{"formula": "HCN* dissociation to CN* and H* on the Al/Ni-terminated NiAl(110) surface at a preadsorbed Al(CH₃) coverage of 7.5 nm⁻²", "case": "0.94 nm² cell", "xc": "RPBE//rev-vdW-DF2", "remark": "an adsorbed state may be short-lived; the barrier may be too high, as the path starts above the reactants' lowest state; the saddle has no imaginary mode on a rigid slab; the layer rearranges into a higher form than its reference, and a lower one may exist; the reactant is unbound in this method, so this means little", "activation energy from the adsorbed reactant [eV]": 1.76}
{"formula": "formation of CH₂* and NH₂* from CH₂NH₂* on the Mo/N-terminated (001) facet of β-phase Mo₂N", "xc": "rev-vdW-DF2", "remark": "this method missed its lab check; the program warned about an electronic state", "activation energy from the adsorbed reactant [eV]": 1.16}
{"formula": "the reaction Mo((CH3)3CN)2(N(CH3)2)2* → Mo((CH3)3CN)(N(CH3)2)2* + (CH3)3CN* on Si-terminated tetragonal MoSi2(112)", "xc": "optB88-vdW//rev-vdW-DF2", "remark": "the same calculation in rev-vdW-DF2 missed its lab check; only an estimate, as no saddle converged", "activation energy from the adsorbed reactant [eV]": 1.75, "transition-state energy relative to the gas-phase reactant [eV]": -1.50}
{"formula": "CH₃CH(O)CH₂NCH(ads) → CH₃CH(O)CH₂NC(ads) + H(ads) on Ni-terminated δ-Ni₂Si(100) (axes b < a < c)", "xc": "RPBE//rev-vdW-DF2", "activation energy from the adsorbed reactant [eV]": 1.05}
{"formula": "dissociation of adsorbed CH₃ into CH₂* and H* on Al-terminated Al₃Ti(110)", "xc": "RPBE//rev-vdW-DF2", "activation energy from the adsorbed reactant [eV]": 1.29}
{"formula": "reaction Ni(cyclo[C(CHCH3)CHCHCHCH])(EtCp)* → Ni(EtCp)* + cyclo[C(CHCH3)CHCHCHCH]* on Ni/Si-terminated NiSi(111)", "xc": "optB88-vdW//rev-vdW-DF2", "remark": "the same calculation in rev-vdW-DF2 missed its lab check; the barrier may be far too high, as the path may not begin at the reactant's lowest pose", "activation energy from the adsorbed reactant [eV]": 0.32}
{"formula": "elementary step CH₃CH₂CH₂CH₃* + * → CH₃CH₂CH₂CH₂* + H* on Mo(110)", "xc": "RPBE//rev-vdW-DF2", "remark": "the reactant is unbound in this method, so this means little", "activation energy from the adsorbed reactant [eV]": 0.89}
{"formula": "fragmentation of surface-bound CH₃OH into surface-bound CH₃ and OH on the Si-terminated (021) plane of C49-type TiSi₂ (a shortest, b longest)", "xc": "rev-vdW-DF2", "remark": "this method missed its lab check; a structure isn't fully relaxed; a lower path, on which other bonds change too, may exist", "activation energy from the adsorbed reactant [eV]": 0.69, "transition-state energy relative to the gas-phase reactant [eV]": 0.18}
{"formula": "reaction CO* → C* + O* on Sc/Si-terminated ScSi(010) (axes c < a < b)", "xc": "optB88-vdW//rev-vdW-DF2", "remark": "the same calculation in rev-vdW-DF2 missed its lab check; the program warned about an electronic state", "activation energy from the adsorbed reactant [eV]": 0.56, "transition-state energy relative to the gas-phase reactant [eV]": -1.13}
{"formula": "the reaction Hf(NH2)I2* → Hf(NH2)I* + I* on Hf/N-terminated HfN(100)", "xc": "r2SCAN+rVV10//rev-vdW-DF2", "remark": "the same calculation in rev-vdW-DF2 missed its lab check", "activation energy from the adsorbed reactant [eV]": 0.10}
{"formula": "surface reaction RhCl(PF₃)_ads → RhCl_ads + PF₃_ads over Rh(111)", "xc": "rev-vdW-DF2", "remark": "this method missed its lab check", "activation energy from the adsorbed reactant [eV]": 0.46}
{"formula": "elementary step N(CH₃)₃* + * → CH₃N(CH₂)CH₃* + H* on Ru(0001)", "xc": "RPBE//rev-vdW-DF2", "activation energy from the adsorbed reactant [eV]": 0.77, "transition-state energy relative to the gas-phase reactant [eV]": 0.69}
{"formula": "the reaction C2H5* → CH3* + CH2* on Al-terminated RuAl(100)", "xc": "r2SCAN+rVV10//rev-vdW-DF2", "remark": "the same calculation in rev-vdW-DF2 missed its lab check", "activation energy from the adsorbed reactant [eV]": 2.43}
{"formula": "CH₂C* dissociation into CH₂* and C* on the Al-terminated Al₃Ta(110) surface", "xc": "RPBE//rev-vdW-DF2", "activation energy from the adsorbed reactant [eV]": 1.95}
{"formula": "surface reaction OCH(O)NCHO_ads → NCHO_ads + HCOO_ads over Cu(111)", "xc": "optB88-vdW//rev-vdW-DF2", "remark": "the same calculation in rev-vdW-DF2 missed its lab check", "activation energy from the adsorbed reactant [eV]": 0.46}
{"formula": "the reaction AlHCl* → AlH* + Cl* on Co(0001)", "xc": "rev-vdW-DF2", "remark": "this method missed its lab check; the saddle is mainly another motion than the bond's breaking", "activation energy from the adsorbed reactant [eV]": 0.00}